Compound & System & Method & Result \\
\hline
gaseous AsFCl2⁺ & doublet, cation of: dichlorofluoroarsine & ωB97X-D3(BJ) & q_Hirshfeld(As) 0.71 e; q_Hirshfeld(F) -0.07 e; Hirshfeld net atomic charge on each chlorine 0.18 e; Hirshfeld atomic spin population of arsenic 0.49; Hirshfeld atomic spin population of fluorine 0.09; Hirshfeld ρs per Cl atom 0.21 \\
gaseous As(OH)3 & name: trihydroxyarsine & ωB97X-D3(BJ) & q_Hirshfeld(As) 0.45 e; charge on each hydroxyl ligand (Hirshfeld) -0.15 e \\
gaseous As(OEt)2⁺ & singlet, cation of: diethoxoarsenic & ωB97X-D3(BJ) & q_Hirshfeld(As) 0.74 e; least positive Hirshfeld charge on one ethoxo ligand 0.12 e; most positive Hirshfeld charge on one ethoxo ligand 0.14 e \\
gaseous As(O)H2 & name: dihydridooxoarsenic & ωB97X-D3(BJ) & q_Hirshfeld(As) 0.30 e; q_Hirshfeld(O) -0.31 e; Hirshfeld net atomic charge on each hydrogen 0.01 e; Hirshfeld atomic spin population of arsenic 0.34; Hirshfeld atomic spin population of oxygen 0.55; Hirshfeld ρs per H atom 0.06 \\
gaseous AsHEt⁻ & singlet, anion of: ethylhydridoarsenic & ωB97X-D3(BJ) & q_Hirshfeld(As) -0.58 e; Hirshfeld charge of the monatomic H ligand on the As center -0.10 e; q_Hirshfeld(Et) -0.32 e \\
gaseous AsH2I & name: iodoarsine & ωB97X-D3(BJ) & q_Hirshfeld(As) 0.13 e; Hirshfeld net atomic charge on each hydrogen -0.01 e; q_Hirshfeld(I) -0.11 e \\
gaseous AsHPh⁻ & singlet, anion of: hydrido(phenyl)arsenic & ωB97X-D3(BJ) & q_Hirshfeld(As) -0.45 e; Hirshfeld charge of the monatomic H ligand on the As center -0.08 e; Hirshfeld charge on the phenyl ligand -0.47 e \\
gaseous AsCl2⁺ & singlet, cation of: arsenic dichloride & ωB97X-D3(BJ) & q_Hirshfeld(As) 0.72 e; Hirshfeld net atomic charge on each chlorine 0.14 e \\
gaseous AsH2(OMe)⁺ & doublet, cation of: methoxyarsine & ωB97X-D3(BJ) & q_Hirshfeld(As) 0.65 e; net Hirshfeld charge on each monatomic H ligand of the central As 0.09 e; Hirshfeld partial charge on the methoxido ligand 0.16 e; Hirshfeld atomic spin population of arsenic 0.59; Hirshfeld spin population on each terminal H atom bonded to the central As 0.07; Hirshfeld spin population on the methoxo ligand 0.28 \\
gaseous AsF2Cl & name: chlorodifluoroarsine & ωB97X-D3(BJ) & q_Hirshfeld(As) 0.50 e; Hirshfeld net atomic charge on each fluorine -0.19 e; q_Hirshfeld(Cl) -0.12 e \\
gaseous AsH(tBu)⁻ & singlet, anion of: (tert-butyl)hydridoarsenic & ωB97X-D3(BJ) & q_Hirshfeld(As) -0.52 e; Hirshfeld charge of the monatomic H ligand on the As center -0.09 e; net Hirshfeld charge on the tert-butyl fragment -0.39 e \\
gaseous As(tBu)Cl2 & name: (tert-butyl)dichloroarsine & ωB97X-D3(BJ) & q_Hirshfeld(As) 0.29 e; net Hirshfeld charge on the tert-butyl fragment -0.01 e; Hirshfeld net atomic charge on each chlorine -0.14 e \\
gaseous As(SH)⁺ & doublet, cation of: (sulfanyl)arsenic & ωB97X-D3(BJ) & q_Hirshfeld(As) 0.64 e; SH group Hirshfeld charge 0.36 e; Hirshfeld atomic spin population of arsenic 0.92; Hirshfeld spin population on the sulfanyl ligand 0.08 \\
gaseous AsH2(NH2)⁺ & doublet, cation of: aminoarsine & ωB97X-D3(BJ) & q_Hirshfeld(As) 0.56 e; net Hirshfeld charge on each monatomic H ligand of the central As 0.09 e; Hirshfeld group charge q(NH2) of the amido ligand 0.26 e; Hirshfeld atomic spin population of arsenic 0.50; Hirshfeld spin population on each terminal H atom bonded to the central As 0.06; Hirshfeld Nα − Nβ for the amido ligand 0.38 \\
gaseous AsH2(iPr)⁺ & doublet, cation of: isopropylarsine & ωB97X-D3(BJ) & q_Hirshfeld(As) 0.54 e; net Hirshfeld charge on each monatomic H ligand of the central As 0.07 e; net Hirshfeld charge on the isopropyl fragment 0.31 e; Hirshfeld atomic spin population of arsenic 0.77; Hirshfeld spin population on each terminal H atom bonded to the central As 0.04; Hirshfeld spin population on the isopropyl ligand 0.15 \\
gaseous As(SiH3)⁻ & doublet, anion of: (silyl)arsenic & ωB97X-D3(BJ) & q_Hirshfeld(As) -0.64 e; Hirshfeld charge on SiH3 -0.37 e; Hirshfeld atomic spin population of arsenic 0.87; Hirshfeld-partitioned spin population of the silyl substituent 0.13 \\
gaseous AsOF⁻ & doublet, anion of: fluorooxoarsenic & ωB97X-D3(BJ) & q_Hirshfeld(As) -0.11 e; q_Hirshfeld(O) -0.54 e; q_Hirshfeld(F) -0.35 e; Hirshfeld atomic spin population of arsenic 0.71; Hirshfeld atomic spin population of oxygen 0.24; Hirshfeld atomic spin population of fluorine 0.04 \\
gaseous AsH⁻ & doublet, anion of: arsenic monohydride & ωB97X-D3(BJ) & q_Hirshfeld(As) -0.88 e; q_Hirshfeld(H) -0.12 e; Hirshfeld atomic spin population of arsenic 0.97; Hirshfeld atomic spin population of hydrogen 0.03 \\
gaseous As(SiH3)2⁻ & singlet, anion of: bis(silyl)arsenic & ωB97X-D3(BJ) & q_Hirshfeld(As) -0.49 e; Hirshfeld charge on each silyl ligand -0.26 e \\
gaseous As(NMe2)3 & name: tris(dimethylamino)arsine & ωB97X-D3(BJ) & q_Hirshfeld(As) 0.33 e; Hirshfeld charge q(NMe2) of each dimethylamido ligand -0.11 e \\
gaseous As(OH)2 & name: dihydroxoarsenic & ωB97X-D3(BJ) & q_Hirshfeld(As) 0.28 e; lowest net charge (Hirshfeld) on an individual hydroxido ligand -0.14 e; most positive Hirshfeld (stockholder) charge on a coordinated OH group -0.13 e; Hirshfeld atomic spin population of arsenic 0.80; lowest Hirshfeld spin population among the hydroxide ligands 0.09; maximum integrated Hirshfeld spin density on one hydroxyl ligand 0.11 \\
gaseous AsO2H⁻ & doublet, anion of: hydridodioxoarsenic & ωB97X-D3(BJ) & q_Hirshfeld(As) 0.15 e; Hirshfeld net atomic charge on each oxygen -0.54 e; q_Hirshfeld(H) -0.07 e; Hirshfeld atomic spin population of arsenic 0.44; Hirshfeld ρs per O atom 0.23; Hirshfeld atomic spin population of hydrogen 0.11 \\
gaseous As(NMe2)3⁺ & doublet, cation of: tris(dimethylamino)arsine & ωB97X-D3(BJ) & q_Hirshfeld(As) 0.50 e; Hirshfeld charge q(NMe2) of each dimethylamido ligand 0.17 e; Hirshfeld atomic spin population of arsenic 0.26; Hirshfeld spin population of each N(CH₃)₂ group 0.24 \\
gaseous AsH2(OiPr) & name: isopropoxyarsine & ωB97X-D3(BJ) & q_Hirshfeld(As) 0.21 e; net Hirshfeld charge on each monatomic H ligand of the central As -0.03 e; net Hirshfeld charge on the OiPr ligand -0.15 e \\
gaseous AsH(OH) & name: hydrido(hydroxo)arsenic & ωB97X-D3(BJ) & q_Hirshfeld(As) 0.15 e; Hirshfeld charge of the monatomic H ligand on the As center -0.02 e; Hirshfeld charge on the hydroxyl group -0.13 e; Hirshfeld atomic spin population of arsenic 0.85; Hirshfeld atomic spin population of the lone hydrogen atom on the central arsenic 0.03; spin population (Hirshfeld) of the hydroxido ligand 0.13 \\
gaseous AsS2⁻ & singlet, anion of: arsenic disulfide & ωB97X-D3(BJ) & q_Hirshfeld(As) 0.01 e; Hirshfeld net atomic charge on each sulfur -0.50 e \\